Computed values

BEEF-vdW predicts that N$_{i}^{0}$ in perovskite ZrLaNO$_2$ (40-atom host supercell, chemical potentials taken from the elemental phases) (remark: doubtful: it includes the strain energy of another functional's geometry) has a defect formation energy of 1.68 eV.
DFT (r2SCAN) predicts that a neutral O vacancy (site 3 of 4) in Na4CoO4 [P-1] (36-atom cell, from the pure elements) (remark: not the ground state) has a defect formation energy of 3.09 eV.
DFT (r2SCAN) gives V$_{Sc}^{0}$ in InSc [P4/mmm] (32-atom supercell, Sc-rich conditions) a defect formation energy of 1.36 eV.
hybrid DFT (HSE06) predicts that V$_{S}^{0}$ (site 1 of 4) in ZnCd$_6$S$_7$ [I-4m2] (28-atom host supercell, chemical potentials taken from the elemental phases) has a defect formation energy of 2.91 eV.
r²SCAN+D3(BJ)-ATM predicts that In$_{S}^{0}$ in InSc$_3$S [Pm-3m] (40-atom host supercell, chemical potentials taken from the elemental phases) (remark: doubtful) has a defect formation energy of 7.16 eV.
PET-OMat-S (machine-learned potential) predicts that V$_{Se}^{0}$ (site 2 of 2) in Pb$_2$SeTe [C2/m] (36-atom host supercell, chemical potentials taken from the elemental phases) has a defect formation energy of 2.13 eV.
DFT (r2SCAN) predicts that Se$_{i}^{0}$ in HgCd$_2$Se$_3$ [Cm] (30-atom host supercell, chemical potentials taken from the elemental phases) has a defect formation energy of 1.43 eV.
DFT-PBEsol gives a neutral H vacancy in LiH2AsOF6 [Imma] (44-atom cell, from the pure elements) a defect formation energy of 3.63 eV.
PET-OMat-S (machine-learned potential) gives Zn$_{Ni}^{0}$ (next to 9 Ni and 3 Zn) in ZnNi$_4$ [R-3m] (35-atom supercell, Ni-rich conditions) a defect formation energy of -0.11 eV.
DFT-PBEsol gives a neutral Sc vacancy (site 2 of 2) in Sc2ZnVO6 [P1] (30-atom cell, from the pure elements) a defect formation energy of 6.07 eV.
DFT (r2SCAN) predicts that a neutral Cr vacancy in MnCr2S4 [P-1] (28-atom cell, from the pure elements) (remark: doubtful: it includes the strain energy of another functional's geometry) has a defect formation energy of 3.34 eV.
hybrid DFT (HSE06) gives Sc$_{Al}^{0}$ (site 1 of 2) in Al$_3$AgSc$_4$ [Pmmm] (32-atom host supercell, chemical potentials taken from the elemental phases) (remark: doubtful: it includes the strain energy of another functional's geometry) a defect formation energy of 1.12 eV.